{"compound": "SrNi4Sb12", "space_group": "Im-3", "method": "r²SCAN", "real part ε_1 of the complex permittivity for 633 nm light": 0.13, "absorptive part ε_2 of the complex permittivity for 633 nm light": 24}
{"compound": "LaHfB4", "space_group": "P6/mmm", "method": "r²SCAN", "real part ε_1 of the complex permittivity for 633 nm light": 9.0, "absorptive part ε_2 of the complex permittivity for 633 nm light": 20}
{"compound": "YTe3", "space_group": "Cmcm", "method": "r²SCAN+rVV10", "real part ε_1 of the complex permittivity for 633 nm light": -2.8, "absorptive part ε_2 of the complex permittivity for 633 nm light": 2.6}
{"compound": "Ag2Au4Sn", "space_group": "Cmmm", "method": "r²SCAN", "real part ε_1 of the complex permittivity for 633 nm light": -17, "absorptive part ε_2 of the complex permittivity for 633 nm light": 12}